Calculated properties

DD-PBE0 predicts that O-vacancy defect in low-density a-InGaZnO4 (5.24 g cm⁻³) (sample #7 (168 atoms), Fermi level at the CBM, relative to ½O2) (remark: a learned potential made the glass; not checked against measurements) has a defect formation energy at the lowest-energy site, q = +2 of 3.49 eV and a defect formation energy at the lowest-energy site, q = 0 of 2.26 eV.